First-principles data

KLaSiS4 in P21/m, +1.2% biaxial strain in the (001) plane | DFT (r2SCAN) | electron effective mass m* 1.57 m₀
PbCl2, sheet, constrained to the PbBr2 lattice | DFT (LDA) | electron effective mass m* 0.40 m₀
MgZnSSe in P3m1, #156, under an applied pressure of 6 GPa | PBEsol+U | electron effective mass m* 0.20 m₀
Pb2MoO5 in C2/m | revPBE (remark: doubtful) | electron effective mass m* 1.08 m₀
In2GaAlO6 in R3, +2% uniaxial strain along [0001] | revPBE | electron effective mass m* 0.24 m₀
nitratine (NaNO3) in R-3c, #167, uniaxial ε_[11-20] = +1%, ε⊥ = 0 | DFT (PBEsol) | electron effective mass m* 2.43 m₀
β-Si3N4 in P63/m, -0.75% uniaxial strain along [0001] | PBE+D3 | electron effective mass m* 0.50 m₀ [experiment: Si3N4 (amorphous): electron mass 0.5 m_e (film, approximate value)]
SnPtS4, sheet, uniaxial ε = +1% along the shortest lattice translation | GLLB-SC | electron effective mass m* 0.55 m₀
GeSi5C6 in P3m1, #156, under an applied pressure of 4 GPa | DFT (PBE) (remark: doubtful: the differences between the cells may be largely numerical noise or rounding) | electron effective mass m* 0.44 m₀
CaSc2ZrO6 in R32, #155 | DFT (PBE) | electron effective mass m* 0.73 m₀
InAu7O4 in C2/m, #12 | DFT (PBEsol) | electron effective mass m* 0.38 m₀
ScInGa2O6 in R3, #146, (0001) in-plane biaxial strain of +1.5%, no out-of-plane cell relaxation | DFT (r2SCAN) | electron effective mass m* 0.29 m₀
ZrWO5 in I4mm, #107, constrained to the TiWO5 lattice | DFT (PBE) | electron effective mass m* 0.42 m₀
TiSn2S3Se3 in P3m1, #156 | PBE+D3(BJ) (remark: doubtful: the gap is so narrow that the bands may be inverted) | electron effective mass m* 0.72 m₀
GaCdInO4 in R3m, #160 | DFT (r2SCAN) | electron effective mass m* 0.20 m₀
Mg2TiGeO6 in R3, +1.6% uniaxial strain along [0001] | DFT (PBEsol) | electron effective mass m* 1.35 m₀
TlNaI2 in P4/mmm, #123 | r2SCAN+rVV10 | electron effective mass m* 0.44 m₀
ZrTi2GeO8 in P2, #3 | DFT (LDA) | electron effective mass m* 0.91 m₀
ScGa2BAs4 in Pm, #6 | GLLB-SC | electron effective mass m* 0.08 m₀
thortveitite-type Mg2As2O7, -1% axial strain in the [100] direction | DFT (PBE) | electron effective mass m* 0.40 m₀
GeMoAs2F4 in Amm2, #38 | mBJ | electron effective mass m* 1.08 m₀
Ba4PbSn5O15 in P4/mmm, +6.75% shear strain between [100] and [001] | DFT (r2SCAN) | electron effective mass m* 0.22 m₀
ordered Mg0.25Zn0.75Te in Cm, #8 | PBE+D3 | electron effective mass m* 0.10 m₀
Pb2HfZrO6 in R3m, at 6 GPa | rev-vdW-DF2 | electron effective mass m* 0.32 m₀